DFT results

Within HSE06, a Si dangling bond (backed by three C) near the interface of SiO2 on 4H-SiC(11-20) (0.8 Å into the 4H-SiC from interface 2, total charge -1, reaction: Si-H → H in one of that atom's back bonds) (remark: one path at one site in one model; this method missed its lab check) is found to have an energy of the transition state relative to the neutral passivated site alone and an electron at the conduction edge of 4H-SiC of 3.70 eV and an energy of the final state relative to the neutral passivated site alone and an electron at the conduction edge of 4H-SiC of 3.47 eV.